formula, space group, system, method, remark, result
c-Ge (Fd-3m) containing 1.4×10²¹ O atoms per cm³ on lattice sites (3.12 at.%), -, "periodic array of neutral dopants, at the undoped r2SCAN lattice, site symmetry mm2, no spin-orbit coupling, conduction band edge taken at L", LAK on r²SCAN geometries, "not checked against measurements; the host is distorted throughout the cell; another form is close in energy, and other methods may prefer it; its carriers are neither clearly free nor bound; the valence band edge is ill-defined", "calculated mean energy of the in-gap impurity band above the valence band maximum 0.29 eV; calculated lowest energy of the dopant-induced band in the gap, referenced to the top of the valence band -0.04 eV; calculated high-energy edge of the impurity band in the forbidden gap, measured from the top of the valence band 0.76 eV; filling factor of the impurity band within the energy gap 1 %; dopant (O) contribution to the in-gap defect band 3 %; fraction of the in-gap impurity band localized on the nearest neighbors of O 40 %"
gaseous YCl3(NMe3), -, name: trichloro(trimethylamine)yttrium, binary-encounter-Bethe (BEB) theory on G0W0 levels//ωB97X-D3(BJ), not checked against measurements, total cross section for ionization by electron impact at 100 eV 24.6 Å²; total cross section for ionization by electron impact at 200 eV 19.2 Å²; total cross section for ionization by electron impact at 500 eV 11.1 Å²; total cross section for ionization by electron impact at 1000 eV 6.69 Å²
baddeleyite-type hafnium dioxide, -, "vacancy–C complex (V_O–C_O), on O bonded to 4 Hf at 2.20 Å on average and O bonded to 3 Hf at 2.08 Å on average, magnetization 0 μB per cell at charge +2 and 1 μB per cell at charge +1, not the lowest-energy form at charge +1", HISS, it has rearranged away from the named sites; one charge is never the lowest (negative U); such values missed their lab check, classical (Franck-Condon) emission energy for radiative electron capture at charge +2 0.21 eV; E_abs for electron photoemission to the conduction band from q = +1 (vertical) 2.96 eV
am-In2O3, -, metal with a share of the trapped electrons at interstitial H (charge -1; with two electrons trapped on metals), LAK on r²SCAN geometries, "such values missed their lab check, which had only other elements; a learned potential made the glass; most sites may ionize in a larger cell; some sites aren't minima in HSE06; most sites include a lasting rearrangement of the glass; most sites are probably less stable than at charge +1", average absolute ¹¹⁵In quadrupole coupling constant C_Q for the 12 sites where In is bonded to 5 O 188 MHz
one N2 molecule on free-standing graphene with a divacancy whose 4 rim atoms are replaced by N, -, dissociated and chemisorbed, r²SCAN+rVV10, "one such state, which may not be the lowest", "COM distance from the sheet midplane 0.49 Å; lateral COM distance from the defect centre 0.23 Å; Bader charge of the molecule's atoms together -0.14 e; shortest N···N contact distance, guest molecule to sheet 1.24 Å; N-N distance between the molecule's formerly bonded atoms 2.299 Å; maximal single-atom displacement in the host sheet 0.44 Å"
alpha-Al2O3, R-3c, "N on O's site next to Zr on Al's site, in its lowest form at each charge", DFT-r2SCAN, its two charges lie on unlike sites or axes; not checked against measurements, (0/-) acceptor level above the valence band 6.19 eV; rate of change with pressure of ET − EV for the (0/-1) level 18 meV/GPa; pressure derivative of the (0/-1) level depth below the conduction-band minimum 32 meV/GPa
"initially bare Ge(100), with buckled dimers (p(2×2)), after adsorbing 12.5 I per nm²", -, 1.28 nm² cell, HSE06//r²SCAN+rVV10, "a lower structure may exist; a rebuilt layer, which a real surface needn't reach; r2SCAN+rVV10 missed its lab check on level shifts", VBM of the upper half of the slab vs. vacuum -6.01 eV; vacuum-referenced CBM projected on the upper half of the slab -5.10 eV
pristine Ir(111), -, "band of the Ge-H stretch of GeH3 bonded to Ir (2 modes per cell) at the reacting site after the step GeH4 → GeH3* + H*, computational cell 1.0 nm² in area", rev-vdW-DF2, not checked against measurements; the product may have lower forms, surface-normal component of the infrared intensity per cell 23 km/mol
amorphous silicon oxyfluoride (SiOF) whose F atomic fraction is 7% (represented by Si36F8O68), -, "reaction Si-O + H2S → Si-SH + H-O of one molecule with one Si-O bond, product of attack on Si with 4 O ligands, at one bond of length 1.63 Å selected for a low TS, leaving O attached to 2 Si at 132° relative to the bond", r²SCAN+rVV10, the glass is a bond-switching model, "leaving-group distance d(Si–O_lg) at the attacked Si 2.70 Å; Si–S distance (attacked atom to the molecule's S) 2.14 Å; S–H distance (S from the molecule, H the transferred atom) 2.47 Å; O···H distance (leaving atom to transferred atom) 0.97 Å"
amorphous indium-gallium oxide (1:2 In:Ga), -, "O atom (bonded to 2 In and 1 Ga at 1.81 to 2.08 Å), quenched structure 3, no defects", HSE06 on r²SCAN geometries, such values missed their lab check; a learned potential made the glass, C_Q(¹⁷O) 5.76 MHz
densified amorphous SiO2, -, "reaction Si-O + HCl → Si-Cl + H-O of one molecule with one Si-O bond, at one 1.62 Å bond picked as typical, with the attacked Si bonded to 4 O, and the leaving O to 2 Si at an angle of 139° to the bond, with the molecule beside it, before it reacts", r²SCAN+rVV10, the glass is a bond-switching model, "leaving-group distance d(Si–O_lg) at the attacked Si 1.62 Å; Si–Cl distance (attacked atom to the molecule's Cl) 3.93 Å; Cl–H distance (Cl from the molecule, H the transferred atom) 1.29 Å; O···H distance (leaving atom to transferred atom) 4.78 Å"
am-Ga2O3, -, "Ga atom (bonded to 4 O; 3.39 Å from the defect) (the higher in coupling of 2 such) at interstitial H (charge -1; as a hydroxyl; nearest metals Ga at 2.4 Å, Ga at 2.6 Å, Ga at 3.0 Å, Ga at 3.4 Å and Ga at 3.4 Å)", LAK on r²SCAN geometries, such values missed their lab check; a learned potential made the glass; metals trap two of the electrons; includes a lasting rearrangement of the glass, ⁷¹Ga quadrupolar coupling constant C_Q -15.1 MHz